Computed values

| crystal | space group | case | method | remark | mean electron mass [electron masses] |
|---|---|---|---|---|---|
| Be3ZnS3Se | R3m, rhombohedral | - | DFT-r2SCAN | - | 0.39 |
| KLi6BiO6 | R-3m, rhombohedral | +1.5% strain along the [1-100] axis, no transverse cell relaxation | GLLB-SC | - | 0.67 |
| SrAl2HfO6 | R32, rhombohedral | - | AM05 | - | 0.69 |
| Li7TaO6 | R3, rhombohedral | - | LAK | doubtful | 2.70 |
| PbSnO3 | P4mm, tetragonal | - | GLLB-SC | - | 0.31 |
| NiPS3 | C2/m, monoclinic | +1% biaxial (001) strain at constant perpendicular cell length | rev-vdW-DF2 | doubtful | 1.26 |
| PbSnZr2O6 | P4/mmm, tetragonal | - | DFT-PBE | doubtful | 0.27 |
| CuReO4 | Fd-3m, cubic | - | PBEsol+U | doubtful | 3.27 |
| LuVS4 | I41/amd, tetragonal | uniaxial strain ∥ [110]: -2% | DFT-r2SCAN | - | 0.61 |
| β-Sn3N4 | - | - | DFT (LDA) | - | 0.14 |
| CsCl-type CsAu | - | uniaxial strain ∥ [001]: +2.4% | DFT-PBE | - | 0.28 |
| HgZnSiSe2S2 | P-4 | - | PBE+D3(BJ) | - | 0.18 |
| GeSiO4 | P2, monoclinic | -1.5% strain along the [001] axis, no transverse cell relaxation | mBJ | - | 0.63 |
| CuPt-ordered Ga2PAs | R3m | +2.25% biaxial strain in the (0001) plane | RPBE | - | 0.03 |
| Ta3NbO10 | Pmm2, orthorhombic | (001) plane strained biaxially by +0.5% | DFT-PBEsol | - | 0.56 |
| Ga2AlPAs2 | P3m1, trigonal | (11-20) plane strained biaxially by -1.5% | DFT-PBEsol | - | 0.35 |